We ran r2SCAN+rVV10//rev-vdW-DF2 on the loss of one H atom from adsorbed CH2C(O)O to the Ru(10-15) surface, leaving CHC(O)O* and H* (remark: the same calculation in rev-vdW-DF2 missed its lab check) and found that its forward activation barrier from the adsorbed reactant is 0.55 eV.
When the reaction MoCpCl* → Mo(Cp)* + Cl* on Mo(110) is calculated with optB88-vdW//rev-vdW-DF2 (remark: the same calculation in rev-vdW-DF2 missed its lab check), the forward activation barrier from the adsorbed reactant is 0.39 eV.
We ran RPBE//rev-vdW-DF2 on C2H5* → C2H4* + H* on Al/Sc-terminated Al3Sc(111) and found that its forward activation barrier from the adsorbed reactant is 0.78 eV.
We ran r2SCAN+rVV10//rev-vdW-DF2 on the reaction dmbd* → CH3C(CH2)C(CH2)CH2* + H* on Ru/Si-terminated CsCl-type RuSi(110) (dmbd: 2,3-dimethylbutadiene) (remark: the same calculation in rev-vdW-DF2 missed its lab check) and found that its forward activation barrier from the adsorbed reactant is 0.95 eV and its transition-state energy referenced to the vapor-phase reactant is -0.68 eV.
When the carbon-depositing step CCHCHCC* → CHCHCC* + C* on mixed aluminum/cobalt-terminated CoAl(110) is calculated with optB88-vdW//rev-vdW-DF2 (remark: the same calculation in rev-vdW-DF2 missed its lab check), the forward activation barrier from the adsorbed reactant is 1.69 eV.
When the reaction CH3C(CH2)NC(CH2)N* → CH3CCH2* + CH2C(N)N* on Ni/Si-terminated NiSi(111) is calculated with rev-vdW-DF2 (remark: this method missed its lab check), the forward activation barrier from the adsorbed reactant is 1.33 eV.
We ran optB88-vdW//rev-vdW-DF2 on the loss of one H atom from adsorbed CH3NH2 to the Rh(111) surface, leaving CH2NH2* and H* (remark: the same calculation in rev-vdW-DF2 missed its lab check) and found that its forward activation barrier from the adsorbed reactant is 0.86 eV and its transition-state energy referenced to the vapor-phase reactant is -0.49 eV.
We ran r2SCAN+rVV10//rev-vdW-DF2 on Ni(CH3N(CH2)CH2CH2N(CH3)CH3)Cl2* → NiCl2* + CH3N(CH2)CH2CH2N(CH3)CH3* on the Al/Ni-terminated NiAl(110) surface (remark: the same calculation in rev-vdW-DF2 missed its lab check; the barrier may be far too high, as the path may not begin at the reactant's lowest pose) and found that its forward activation barrier from the adsorbed reactant is 0.70 eV.
We ran optB88-vdW//rev-vdW-DF2 on the loss of one H atom from adsorbed SiHCl2 to the Ni(111) surface, leaving SiCl2* and H* (remark: the same calculation in rev-vdW-DF2 missed its lab check; the saddle is mainly another motion than the bond's breaking) and found that its forward activation barrier from the adsorbed reactant is 0.04 eV.
When SiCl2* ⟶ SiCl* + Cl* at the Si-terminated (011) facet of IrSi (lattice constants b < a < c) is calculated with r2SCAN+rVV10//rev-vdW-DF2 (remark: the same calculation in rev-vdW-DF2 missed its lab check), the forward activation barrier from the adsorbed reactant is 0.39 eV and the transition-state energy referenced to the vapor-phase reactant is -3.16 eV.
We ran rev-vdW-DF2 on the reaction SiBr* → Br* + Si* on Si/Ti-terminated C54-TiSi2(131) (axes a < b < c) (remark: this method missed its lab check) and found that its forward activation barrier from the adsorbed reactant is 0.14 eV.
When the surface reaction CoH(PF3)3_ads → CoH(PF3)2_ads + PF3_ads at the Co/Si-terminated (100) surface of CoSi is calculated with RPBE//rev-vdW-DF2, the forward activation barrier from the adsorbed reactant is 0.35 eV.
We ran r2SCAN+rVV10//rev-vdW-DF2 on loss of one H atom from adsorbed CH3CCH to the surface, forming CH3CC* and H*, on Si-terminated TaSi2(10-12) (remark: the same calculation in rev-vdW-DF2 missed its lab check; the surface itself rearranges) and found that its forward activation barrier from the adsorbed reactant is 1.03 eV and its transition-state energy referenced to the vapor-phase reactant is -1.67 eV.
When loss of one F atom from adsorbed NbF5 to the surface, forming NbF4* and F*, on Si-terminated NbSi2(10-12) is calculated with r2SCAN+rVV10//rev-vdW-DF2 (remark: the same calculation in rev-vdW-DF2 missed its lab check), the forward activation barrier from the adsorbed reactant is 0.03 eV and the transition-state energy referenced to the vapor-phase reactant is -0.99 eV.
When P2(a) → 2 P(a) over Ir(211) is calculated with optB88-vdW//rev-vdW-DF2 (remark: the same calculation in rev-vdW-DF2 missed its lab check; a pose with a barely broken bond is lower), the forward activation barrier from the adsorbed reactant is 0.00 eV.
When CH3CHCH* → CH3CCH* + H* on Al/Ir-terminated IrAl(110) is calculated with r2SCAN+rVV10//rev-vdW-DF2 (remark: the same calculation in rev-vdW-DF2 missed its lab check), the forward activation barrier from the adsorbed reactant is 0.48 eV.